DFT results

Formula	System	Functional	Remark	Result
the aqueous cleavage of the Sn-O bond of Sn(OH)3-OIn(OH)2(H2O) (a cluster model of an oxide of In, Ga, Zn or Sn, such as IGZO or ITO) by OH⁻	3 further explicit waters, etchant at 1 mol/L, hydrolysis	r2SCAN-D4/SMD//B3LYP-D4	this method missed its lab check; the change with temperature is unreliable; the metal has fewer neighbors than in many solids, so may react far more easily than its film; the metal may hold too few waters; ωB97M-V's barriers on metals are below measured ones; forms with a further bridge, which can be much lower, were left out	log10 of the Eyring rate per bond in s⁻¹ (80 °C, 1 mol/L of etchant) 6.8
Si–Si bond oxidation in Si(SiH3)2(OH)-SiH3 (Si cluster model) by aqueous HO2⁻	4 more waters included explicitly, 1 mol dm⁻³ etchant, oxidation proceeds stepwise	ωB97M-V/C-PCM//B3LYP-D4	this method missed its lab check; the change with temperature is unreliable	log10 of the Eyring rate per bond in s⁻¹ (80 °C, 1 mol/L of etchant) 7.5
reaction in which water breaks the Si-F bond of aqueous Si(OH)F2-F	associative mechanism, in pure water, 3 extra water molecules treated explicitly	DLPNO-CCSD(T)/CBS//B3LYP-D4 plus ωB97M-V/SMD solvation	this method missed its lab check; the change with temperature is unreliable	log10 of the Eyring rate per bond in s⁻¹ (80 °C, in pure water) 4.9; log10 of the Eyring rate per bond in s⁻¹ (160 °C, in pure water) 4.9
the aqueous cleavage of the Si-C bond of Si(OSiH3)2(OH)-CH3 (a cluster model of a low-k organosilicate) by water	3 further explicit waters, in pure water, associative path	r2SCAN-D4/SMD//B3LYP-D4	this method missed its lab check; the change with temperature is unreliable	log10 of the Eyring rate per bond in s⁻¹ (80 °C, in pure water) -16.0; log10 of the Eyring rate per bond in s⁻¹ (160 °C, in pure water) -12.5
aqueous oxidation of the Si-H bond of Si(OSiH3)2(SiH3)-H (a cluster model of silicon's native oxide) by H2O2	3 more waters included explicitly, 1 mol dm⁻³ etchant, oxidation proceeds stepwise	r2SCAN-D4/SMD//B3LYP-D4	this method missed its lab check; the change with temperature is unreliable	log10 of the Eyring rate per bond in s⁻¹ (80 °C, 1 mol/L of etchant) 2.1
aqueous cleavage of the Ge-F bond of Ge(OH)3-F by H2O2 (keeping its O-O bond)	3 extra explicit H2O, [etchant] = 1 M, associative pathway	PBE0-D3(BJ)/SMD//B3LYP-D4	this method missed its lab check; the change with temperature is unreliable	log10 of the Eyring rate per bond in s⁻¹ (80 °C, 1 mol/L of etchant) 3.8
the aqueous oxidation of the Si-Si bond of SiH2(OH)-SiH2PH2 (a cluster model of phosphorus-doped silicon) by H2O2	3 further explicit waters, etchant at 1 mol/L, multistep oxidation	PBE0-D3(BJ)/SMD//B3LYP-D4	this method missed its lab check; the change with temperature is unreliable	log10 of the Eyring rate per bond in s⁻¹ (80 °C, 1 mol/L of etchant) -0.5
the aqueous cleavage of the Si-O bond of Si(CH2Cl)(OH)2-OSiH3 (a cluster model of a low-k film or a silane's monolayer) by HF with H3O⁺	3 further explicit waters, etchant at 1 mol/L, its parts already together, associative path	LC-ωPBE-D3(BJ)/SMD//B3LYP-D4	this method missed its lab check; the change with temperature is unreliable	log10 of the Eyring rate per bond in s⁻¹ (80 °C, 1 mol/L of preassociated etchant) 0.3
the aqueous cleavage of the Si-N bond of SiH2(NH2)-NHSiH3 (a cluster model of hydrogen-rich nitride or polysilazane) by water (helped by H3PO4)	3 further explicit waters, etchant at 1 mol/L, associative path	r2SCAN-D4/SMD//B3LYP-D4	this method missed its lab check; the change with temperature is unreliable; probably overstates the barrier, as another protonated group would leave first; ωB97M-V's Si-N barriers are far below those from measured etch rates	log10 of the Eyring rate per bond in s⁻¹ (80 °C, 1 mol/L of etchant) 8.2; log10 of the Eyring rate per bond in s⁻¹ (160 °C, 1 mol/L of etchant) 8.6
aqueous cleavage of the Ge-O bond of Ge(GeH3)3-OH (a cluster model of germanium) by F⁻	3 extra explicit H2O, [etchant] = 1 M, associative pathway	PBE0-D3(BJ)/SMD//B3LYP-D4	this method missed its lab check; the change with temperature is unreliable	log10 of the Eyring rate per bond in s⁻¹ (80 °C, 1 mol/L of etchant) 0.0
aqueous-phase reaction of H2O with Si(SiH3)2(OH)-SiH3 (Si cluster model) that breaks the Si-Si bond	no further explicit waters, etchant at 1 mol/L, direct path with no adduct	ωB97M-V/C-PCM//B3LYP-D4	this method missed its lab check; the change with temperature is unreliable	log10 of the Eyring rate per bond in s⁻¹ (80 °C, in pure water) -10.0; log10 of the Eyring rate per bond in s⁻¹ (160 °C, in pure water) -6.6
aqueous cleavage of the Ti-N bond of Ti(OOH)(OH)2-NHTi(OH)3 (a cluster model of titanium nitride in peroxide) by acid hydrolysis with H3O⁺	extra explicit H2O: 3, etchant: 1 mol/L, reaction type: hydrolysis	r2SCAN-D4/SMD//B3LYP-D4	this method missed its lab check; the change with temperature is unreliable; the metal has fewer neighbors than in many solids, so may react far more easily than its film; the metal may hold too few waters; ωB97M-V's barriers on metals are below measured ones; forms with a further bridge, which can be much lower, were left out	log10 of the Eyring rate per bond in s⁻¹ (80 °C, 1 mol/L of etchant) 7.9; log10 of the Eyring rate per bond in s⁻¹ (160 °C, 1 mol/L of etchant) 6.9
the aqueous oxidation of the Ga-As bond of GaCl2(H2O)-AsH2 (a cluster model of GaAs) by H2O2	3 further explicit waters, etchant at 1 mol/L, multistep oxidation	ωB97M-V/C-PCM//B3LYP-D4	this method missed its lab check; the change with temperature is unreliable; B3LYP-D4 and ωB97M-V disagree, so the saddle may be misplaced; probably too high, as this functional overestimates saddles with a long O-O bond; the metal has fewer neighbors than in many solids, so may react far more easily than its film; the metal may hold too few waters; ωB97M-V's barriers on metals are below measured ones	log10 of the Eyring rate per bond in s⁻¹ (80 °C, 1 mol/L of etchant) -3.7
Si–O bond cleavage in Si(OH)F2-OSiH3 (SiO2 cluster model) by OH⁻ and N(CH3)4⁺ in aqueous solution	associative mechanism, 3 additional explicit waters, preformed etchant complex at 1 mol/L	PBE0-D3(BJ)/SMD//B3LYP-D4	this method missed its lab check; the change with temperature is unreliable	log10 of the Eyring rate per bond in s⁻¹ (80 °C, 1 mol/L of preassociated etchant) 4.0
the aqueous cleavage of the Si-O bond of SiF3-OSiH3 (a cluster model of SiO2) by H2F3⁻	3 further explicit waters, etchant at 1 mol/L, associative path	ωB97M-V/C-PCM//B3LYP-D4	this method missed its lab check; the change with temperature is unreliable	log10 of the Eyring rate per bond in s⁻¹ (80 °C, 1 mol/L of etchant) 6.3
aqueous cleavage of the Si-Si bond of SiH-Si at a corner of a ten-atom cage cut from silicon and capped with H, as on a (111) face (a cluster model of silicon) by HF	3 extra explicit H2O, [etchant] = 1 M, associative pathway	LC-ωPBE-D3(BJ)/SMD//B3LYP-D4	this method missed its lab check; the change with temperature is unreliable	log10 of the Eyring rate per bond in s⁻¹ (80 °C, 1 mol/L of etchant) -9.8